First-principles data

Q: What does r2SCAN give for InCu5Sc12 (space group Immm)?
A: The bulk elastic modulus is 75 GPa.

Task: estimate the r2SCAN result for thallic fluoride (space group Pnma).
Answer: bulk elastic modulus 74 GPa

Q: What does r2SCAN+rVV10 give for Au2PtSb6 (space group P-31m)?
A: The bulk elastic modulus is 90 GPa.

Task: estimate the r2SCAN result for Cu2AgGeSe4 (space group I-42m).
Answer: bulk elastic modulus 66 GPa